crystal	case	method	remark	O 1s binding energy shift in the initial-state approximation, relative to the O mean in the pristine film [eV]	O 1s binding energy shift without final-state effects, relative to the same atom in the absence of the defect [eV]
amorphous InGaZnO₄	O atom (neighbours Ga at 1.85 Å (which has 4 O), Ga at 1.86 Å (4 O), In at 2.13 Å (4 O); 2.95 Å from the defect) at an O vacancy (charge 0; the missing O was bonded to 3 In and 1 Ga; nearest metals In at 1.5 Å, In at 2.1 Å, Ga at 2.5 Å, In at 2.8 Å and Ga at 3.5 Å)	r²SCAN	not checked against measurements; a learned potential made the glass; with the core hole its sign may differ	0.28	0.28